Calculated properties

NbAu in Cmme, vanadium substitutional on niobium, 1 out of 16 by PBEsol => ΔE$_{sub}$ 0.35 eV
LaYIn$_6$ in P4/mmm, zinc substitutional on indium (next to 8 In, 2 La and 2 Y), 1 out of 24 by r2SCAN => ΔE$_{sub}$ 0.52 eV
Fe8Al in I4/mmm, Co substituting for Fe (next to 1 Al and 13 Fe), 1 in 24 by PBEsol => ΔE$_{sub}$ 0.01 eV
GaAl2Te3 in C2/m, Si substituting for Al (next to 1 Al and 3 Te), 1 in 12 by HSE06+D3(BJ) (remark: doubtful: it includes the strain energy of another functional's geometry) => ΔE$_{sub}$ 2.06 eV
orthorhombic CaGe$_2$O$_5$, tellurium substitutional on germanium (6-fold site), 1 out of 8 by SevenNet-l3i5 (machine-learned potential) => ΔE$_{sub}$ 3.26 eV
chalcopyrite-type zinc tin diphosphide, nitrogen substitutional on phosphorus, 1 out of 16 by optB88-vdW (remark: doubtful: it includes the strain energy of another functional's geometry) => ΔE$_{sub}$ 1.04 eV
MgLaSn in P63/mmc, Ag substituting for Mg, 1 in 12 by r²SCAN+SOC => ΔE$_{sub}$ -0.08 eV
Tl$_6$SI$_4$ in P4/mnc, indium substitutional on thallium (site 1 of 2), 1 out of 24 by r2SCAN => ΔE$_{sub}$ 0.32 eV
BaPd$_3$Ga$_2$ in P6/mmm, aluminum substitutional on gallium, 1 out of 12 by HSE06 => ΔE$_{sub}$ -0.12 eV
Lu$_2$Ir$_2$O$_7$ in Fd$\bar{3}$m, sulfur substitutional on oxygen (next to 4 Lu), 1 out of 28 by HSE06 (remark: doubtful: the cells may be in different spin or electronic states, so their differences needn't come from the stated change) => ΔE$_{sub}$ 4.71 eV
BaNiCu2 in R-3m, Zn substituting for Cu, 1 in 16 by r²SCAN+rVV10 (remark: doubtful: it includes the strain energy of another functional's geometry) => ΔE$_{sub}$ -0.39 eV
beta-hafnium molybdate, tantalum substitutional on hafnium, 1 out of 4 by r2SCAN (remark: doubtful) => ΔE$_{sub}$ 2.70 eV
Mg$_2$PtSn in P4/mmm, aluminum substitutional on platinum, 1 out of 8 by HSE06 (remark: doubtful: it includes the strain energy of another functional's geometry) => ΔE$_{sub}$ 2.16 eV
Pd$_3$Bi$_2$MnO$_8$ in P$\bar{1}$, tin substitutional on bismuth, 1 out of 4 by PBEsol => ΔE$_{sub}$ -0.02 eV
Sn$_3$Te$_2$S$_2$ in P$\bar{1}$, selenium substitutional on tellurium, 1 out of 10 by r²SCAN+D3(BJ) (remark: doubtful: it includes the strain energy of another functional's geometry) => ΔE$_{sub}$ -0.22 eV
delta-tungsten mononitride, lanthanum substitutional on tungsten, 1 out of 18 by PET-MAD-S 1.6 (machine-learned potential) => ΔE$_{sub}$ -0.61 eV
ordered Hf$_{0.6}$Zr$_{0.2}$Ti$_{0.2}$Se$_2$, sulfur substitutional on selenium (site 2 of 10) in a sheet, 1 out of 20 by optPBE-vdW (remark: doubtful: it includes the strain energy of another functional's geometry) => ΔE$_{sub}$ -0.57 eV
Mn$_2$Fe$_3$Ni$_3$ in P4mm, cobalt substitutional on nickel (next to 4 Fe, 4 Mn and 4 Ni), 1 out of 12 by PBEsol (remark: doubtful) => ΔE$_{sub}$ 0.15 eV
Zr$_5$AgIn$_4$ in P4/mmm, cadmium substitutional on indium (site 1 of 2), 1 out of 16 by SevenNet-0 (machine-learned potential) => ΔE$_{sub}$ 0.30 eV
Sr$_2$Pd$_5$Au$_5$ in Pmmm, sodium substitutional on strontium (next to 6 Au and 12 Pd), 1 out of 4 by r2SCAN => ΔE$_{sub}$ 2.27 eV
YCu$_3$Se$_3$ in R$\bar{3}$, magnesium substitutional on copper, 1 out of 12 by HSE06 (remark: doubtful: it includes the strain energy of another functional's geometry) => ΔE$_{sub}$ 0.18 eV
RbBr$_2$Cl in P$\bar{1}$, iodine substitutional on bromine (4-fold site), 1 out of 12 by PBEsol+D3(BJ) (remark: doubtful: it includes the strain energy of another functional's geometry) => ΔE$_{sub}$ -0.12 eV
Au$_5$AgGa$_2$ in I4/mcm, palladium substitutional on silver, 1 out of 4 by PBEsol => ΔE$_{sub}$ -0.24 eV
Mn6CN2 in P-31m, Cl substituting for N, 1 in 6 by MACE-MPA-0 (machine-learned potential) => ΔE$_{sub}$ 3.50 eV
Sr$_3$Pd in Cmcm, barium substitutional on strontium (14-fold site), 1 out of 18 by HSE06 => ΔE$_{sub}$ 0.02 eV
cubic trizinc dinitride, copper substitutional on zinc, 1 out of 24 by BEEF-vdW (remark: doubtful: it includes the strain energy of another functional's geometry) => ΔE$_{sub}$ 1.46 eV
Sc$_3$Pd$_2$ in R$\bar{3}$, hafnium substitutional on scandium (10-fold site), 1 out of 18 by r²SCAN-L (remark: doubtful: it includes the strain energy of another functional's geometry) => ΔE$_{sub}$ 0.54 eV
BaTeSe$_2$ in P4mm, yttrium substitutional on barium, 1 out of 8 by HSE06 => ΔE$_{sub}$ 0.84 eV
LaFBrI in R3m, S substituting for I, 1 in 7 by SevenNet-0+D3(BJ) (machine-learned potential) => ΔE$_{sub}$ 0.80 eV
dilead trioxide in R$\bar{3}$, germanium substitutional on lead (6-fold site), 1 out of 16 by PBEsol => ΔE$_{sub}$ -2.28 eV
ZB indium monophosphide, scandium substitutional on indium, 1 out of 16 by HSE06 (remark: doubtful: it includes the strain energy of another functional's geometry) => ΔE$_{sub}$ -1.45 eV
CaB$_2$GeO$_6$ in R$\bar{3}$, lead substitutional on germanium, 1 out of 4 by r²SCAN+rVV10 => ΔE$_{sub}$ 3.14 eV